First-principles data

formula	system	theory	remark	result
gaseous GeFBr2	name: dibromofluorogermyl radical	ωB97X-D3(BJ)	-	Ge-F internuclear distance 1.736 angstrom; Ge–Br distance (center to ligand) 2.291 angstrom; bromine–germanium–bromine angle 111 degrees; Br–Ge–F angle 106 degrees
gaseous GeF2(NH2)2⁻	doublet, anion of: diaminodifluorogermane	ωB97X-D3(BJ)	-	Ge–F distance (center to ligand) 1.894 angstrom; shortest central atom–ligand distance d(Ge–N) 1.870 angstrom; longest centre–ligand distance r_max(Ge–N) 1.883 angstrom; fluorine–germanium–fluorine angle 173 degrees; F–Ge–N angle 92 degrees; nitrogen–germanium–nitrogen angle 113 degrees
gaseous GeF3⁺	singlet, cation of: trifluorogermyl radical	ωB97X-D3(BJ)	-	Ge–F distance (center to ligand) 1.651 angstrom; fluorine–germanium–fluorine angle 120 degrees
gaseous GeFI3⁺	doublet, cation of: fluorotriiodogermane	ωB97X-D3(BJ)	-	Ge-F internuclear distance 1.703 angstrom; shortest central atom–ligand distance d(Ge–I) 2.398 angstrom; longest centre–ligand distance r_max(Ge–I) 2.502 angstrom; smallest ∠(F–Ge–I) 108 degrees; largest fluorine–germanium–iodine bond angle 115 degrees; minimum I-Ge-I angle 80 degrees
gaseous GeF2(OH)2⁺	doublet, cation of: difluorodihydroxygermane	ωB97X-D3(BJ)	-	Ge–F distance (center to ligand) 1.673 angstrom; shortest central atom–ligand distance d(Ge–O) 1.705 angstrom; longest centre–ligand distance r_max(Ge–O) 1.969 angstrom; fluorine–germanium–fluorine angle 115 degrees; smallest ∠(F–Ge–O) 100 degrees; largest fluorine–germanium–oxygen bond angle 122 degrees
gaseous GeFBr⁻	doublet, anion of: bromofluorogermylene	ωB97X-D3(BJ)	-	Ge-F internuclear distance 1.827 angstrom; Ge-Br internuclear distance 2.502 angstrom; Br–Ge–F angle 97 degrees
the first intermediate in the aqueous cleavage of the Ge-F bond of Ge(OH)3-F by H2O2 (keeping its O-O bond)	3 further explicit waters, etchant at 1 mol/L, associative path; at this point: adduct	B3LYP-D4/C-PCM	-	Ge(central)–F(leaving) bond length 1.804 angstrom
gaseous GeF⁻	triplet, anion of: fluorogermylidyne radical	ωB97X-D3(BJ)	-	Ge-F internuclear distance 1.854 angstrom
gaseous GeF3Cl⁺	doublet, cation of: chlorotrifluorogermane	ωB97X-D3(BJ)	-	Ge–F distance (center to ligand) 1.668 angstrom; Ge-Cl internuclear distance 2.346 angstrom; smallest ∠(Cl–Ge–F) 96 degrees; largest chlorine–germanium–fluorine bond angle 102 degrees; minimum F-Ge-F angle 116 degrees; largest F–Ge–F bond angle 118 degrees
gaseous GeF3⁻	singlet, anion of: trifluorogermyl radical	ωB97X-D3(BJ)	-	Ge–F distance (center to ligand) 1.820 angstrom; fluorine–germanium–fluorine angle 95 degrees
gaseous GeFI2	name: fluorodiiodogermyl radical	ωB97X-D3(BJ)	-	Ge-F internuclear distance 1.742 angstrom; Ge–I distance (center to ligand) 2.491 angstrom; F–Ge–I angle 106 degrees; iodine–germanium–iodine angle 112 degrees
gaseous GeFBr⁺	doublet, cation of: bromofluorogermylene	ωB97X-D3(BJ)	-	Ge-F internuclear distance 1.686 angstrom; Ge-Br internuclear distance 2.227 angstrom; Br–Ge–F angle 118 degrees
second transition state in the aqueous cleavage of the Ge-F bond of [GeF4-F]⁻ by water	3 further explicit waters, in pure water, associative path; at this point: H transfer	B3LYP-D4/C-PCM	-	Ge(central)–F(leaving) bond length 1.852 angstrom; magnitude of the unstable-mode frequency 421 1/cm
gaseous GeF2(NH2)2	name: diaminodifluorogermane	ωB97X-D3(BJ)	-	Ge–F distance (center to ligand) 1.731 angstrom; Ge–N distance (center to ligand) 1.794 angstrom; fluorine–germanium–fluorine angle 103 degrees; smallest ∠(F–Ge–N) 105 degrees; largest fluorine–germanium–nitrogen bond angle 116 degrees; nitrogen–germanium–nitrogen angle 112 degrees
intermediate in the aqueous cleavage of the Ge-F bond of [GeF5-F]²⁻ by water	3 further explicit waters, in pure water, dissociative path; at this point: with the bond broken and nothing in its place	B3LYP-D4/C-PCM	continuum solvation is poor at so high a charge	Ge(central)–F(leaving) bond length 4.659 angstrom
gaseous GeFI	name: fluoroiodogermylene	ωB97X-D3(BJ)	-	Ge-F internuclear distance 1.752 angstrom; Ge-I internuclear distance 2.521 angstrom; F–Ge–I angle 99 degrees